Simulation summary

Calculations on Am6HfO12 (space group R-3) with r2SCAN yield a nearest neighbours (Hf–O) of 2.10 Å and a nearest neighbours (Am–O) of 2.24 Å.
With r2SCAN, we obtain for PdNb4Se8 (space group P63/mmc) an energy of formation of -0.94 eV per atom.
Calculations on NiCoGeO4 (space group Imma) with r2SCAN+U yield a calculated least direct gap of 2.44 eV.
Calculations on YCu3Ni4O12 (space group Im-3) with r2SCAN+U yield a nearest neighbours (Cu–O) of 1.86 Å, a nearest neighbours (Ni–O) of 1.93 Å and a nearest neighbours (Y–O) of 2.52 Å.
Calculations on RbTlZn2Cl6 (space group C2/c) with r2SCAN+rVV10 yield an energy above hull of 5 meV/atom, a cohesive energy of 3.03 eV/atom, a density of 4.05 g/cm³ and a formation energy with spin-orbit coupling of -1.569 eV/atom.
Calculations on Pd2PoO4 (space group I41/a) with r2SCAN shifted to the HSE06 gap yield a calculated onset above band gap of 0.07 eV, an onset of direct absorption at 10 per μm of 2.20 eV, a direct absorption at 589 nm of 7.7 per μm and an efficiency of an ideal solar cell 0.5 μm thick by direct absorption of 28.5 %.
With r2SCAN+rVV10, we obtain for LaYTe2 (space group R3m) a states at Fermi level with spin-orbit coupling of 0.36 per eV per atom.
Calculations on AuTe2S (space group P-1) with r2SCAN+rVV10 yield a bulk modulus of 19 GPa.
Calculations on Bi2SeCl2 (space group C2/m) with HSE06 yield a calculated band gap of 1.14 eV.
Calculations on LaPd2Ag3 (space group P6/mmm) with r2SCAN yield a unscreened plasma energy of free electrons of 3.89 eV, a least unscreened plasma energy over polarisations of 3.28 eV, a lowest plasmon of 7.17 eV, a plasmonic quality −ε1/ε2 at 633 nm of 0.35, a sunlight absorbed by an opaque piece of 36 % and a daylight through a 10 nm film of 37 %.
Calculations on vacancy-ordered double perovskite cesium titanium(IV) bromide with r2SCAN+rVV10 yield a distance to the next valence band of 0.00 eV.
With r2SCAN, we obtain for EuHfF7 (space group P21) a mean Bader basin volume (Eu) of 14.3 Å³, a mean Bader basin volume (Hf) of 9.8 Å³ and a mean Bader basin volume (F) of 15.9 Å³.
Calculations on LiPd2Au5 (space group I4/mmm) with r2SCAN yield an electrons per atom (filled shells, Pd 4d) of 9.4, a band centre from the Fermi level (filled shells, Pd 4d) of -2.30 eV, an electrons per atom (filled shells, Au 5d) of 9.8 and a band centre from the Fermi level (filled shells, Au 5d) of -4.20 eV.
Calculations on MgAu2F8 (space group C2/m) with r2SCAN+rVV10 yield an electrons per atom (filled shells, Au 5d) of 8.6, a band centre from the valence band top (filled shells, Au 5d) of -2.88 eV, an electrons per atom (filled shells, F 2p) of 5.6 and a band centre from the valence band top (filled shells, F 2p) of -3.26 eV.
Calculations on La2Rh2Sn (space group Immm) with r2SCAN yield a states at Fermi level with spin-orbit coupling of 0.83 per eV per atom.
With r2SCAN+rVV10 shifted to the HSE06 gap, we obtain for FrLiSe (space group P4/nmm) an onset of direct absorption at 1 per μm of 2.96 eV, a calculated onset above band gap of 0.10 eV, an onset of direct absorption at 10 per μm of 3.75 eV, a direct absorption at 589 nm of 0.00 per μm and an efficiency of an ideal solar cell 0.5 μm thick by direct absorption of 4.8 %.